Simulation summary

CsB3O5 (space group P212121) by r2SCAN -> cohesive energy per atom 6.27 eV atom⁻¹
CaI2 (space group P-3m1), on the r2SCAN+rVV10 structure by AFQMC -> cohesive energy per atom 3.42 eV atom⁻¹; vs lab value: cohesive energy 3.18 eV per atom (heats of formation)
MgCu2 (space group Fd-3m) by r2SCAN -> cohesive energy per atom 3.29 eV atom⁻¹
pyrochlore Y2Ti2O7 (space group Fd-3m) by r2SCAN -> cohesive energy per atom 7.04 eV atom⁻¹
Li4GeS4 (space group Pnma) by r²SCAN+rVV10 -> cohesive energy per atom 3.75 eV atom⁻¹
Ba₃Gd₂P₄S₁₆ (space group Pbcn) by r2SCAN -> cohesive energy per atom 4.36 eV atom⁻¹
triclinic TlSbS₂ by r²SCAN+rVV10 -> cohesive energy per atom 3.24 eV atom⁻¹
LiCaAlF₆ (space group P3̄1c) by r2SCAN -> cohesive energy per atom 5.26 eV atom⁻¹